9R Cu, (0001) surface, 12.4 Å thin film | DFT-PBEsol | density of states within about 0.2 eV of the Fermi energy 0.324 states/eV per atom
PtNi$_{8}$ in I4/mmm, no. 139, (100) surface, 7.5 Å thin film | HSEsol (remark: doubtful: the cells may be in different spin or electronic states, so their differences needn't come from the stated change) | density of states within about 0.2 eV of the Fermi energy 0.253 states/eV per atom | spin polarization ratio near the Fermi energy 8.01 % | largest atomic spin magnetic moment 1.180 μB
TaCo$_{4}$Al$_{3}$ in I4/mmm, no. 139, (100) surface, 6.1 Å thin film | r²SCAN+rVV10 | density of states within about 0.2 eV of the Fermi energy 0.414 states/eV per atom | spin polarization ratio near the Fermi energy -25.27 % | largest atomic spin magnetic moment 1.112 μB
V$_{4}$Cr$_{3}$ in Cm, no. 8, (010) surface, 7.2 Å thin film | DFT-r2SCAN | density of states within about 0.2 eV of the Fermi energy 1.118 states/eV per atom
SrPtSb in P-6m2, (11-20) surface, 4.5 Å film | DFT (LDA) (remark: doubtful) | density of states within about 0.2 eV of the Fermi energy 0.832 states/eV per atom
Ta$_{2}$V$_{2}$CN$_{3}$ in P3m1, no. 156, (11$\bar{2}$0) surface, 6.2 Å thin film | DFT-PBEsol | density of states within about 0.2 eV of the Fermi energy 0.538 states/eV per atom
ScZnIn$_{2}$ in Cmcm, no. 63 | DFT (LDA) | density of states within about 0.2 eV of the Fermi energy 0.387 states/eV per atom
Ta$_{5}$Mo in P4/mmm, no. 123, (110) surface, 9.2 Å thin film | DFT-r2SCAN | density of states within about 0.2 eV of the Fermi energy 1.054 states/eV per atom
HfAuAg in P4/mmm, (110) surface, 7.5 Å film | DFT-r2SCAN | density of states within about 0.2 eV of the Fermi energy 0.557 states/eV per atom
Ir2Rh in I41/amd, (001) surface, 22.9 Å film | TASK | density of states within about 0.2 eV of the Fermi energy 1.050 states/eV per atom
TiRu2Ge, (110) film, about 8 Å thick | MS-PBEl | density of states within about 0.2 eV of the Fermi energy 0.484 states/eV per atom
Sc$_{3}$Ir$_{2}$Zn in P4/mmm, no. 123 | DFT-HSE06 (remark: doubtful) | density of states within about 0.2 eV of the Fermi energy 0.235 states/eV per atom